DFT results

crystal; space group; theory; plasma frequency along a [eV]; plasma frequency along b [eV]; plasma frequency along c [eV]; highest plasma frequency of any direction [eV]
tetragonal Ag6BaGe2; P4/mmm, No. 123; r2SCAN+rVV10; 4.97; 4.97; 5.34; 5.34
rhombohedral Pd2Ta3; R-3m, No. 166; r2SCAN+rVV10; 6.46; 6.46; 4.02; 6.46
LiTa2Se4; P-3m1; r2SCAN+rVV10; 3.02; 3.02; 0.83; 3.02
Ba2RhAu; P63/mmc; r2SCAN+rVV10; 1.68; 1.68; 2.38; 2.38
TlPb3Se4; Pm-3m; r2SCAN+rVV10; 2.22; 2.22; 2.22; 2.22
monoclinic S2Sb3Te2; C2/m, No. 12; r2SCAN+rVV10; 3.39; 5.36; 1.98; 5.36
trigonal BiIn2Te3; P-3m1, No. 164; r2SCAN+rVV10; 4.13; 4.13; 4.24; 4.24
rhombohedral Sb3Te2; R-3m, No. 166; r2SCAN+rVV10; 5.22; 5.22; 4.59; 5.22
monoclinic In2Sc3Se6; C2/m, No. 12; r2SCAN+rVV10; 2.11; 1.70; 2.64; 2.68
rhombohedral SbSn5Te4; R-3m, No. 166; r2SCAN+rVV10; 3.62; 3.62; 3.77; 3.77
orthorhombic MoPd2; Immm, No. 71; r2SCAN+rVV10; 7.10; 5.20; 4.52; 7.10
tetragonal LiSe4Sn3; I4/mmm, No. 139; r2SCAN+rVV10; 3.83; 3.83; 2.53; 3.83
AuGeTe; P213; r2SCAN+rVV10; 3.63; 3.63; 3.63; 3.63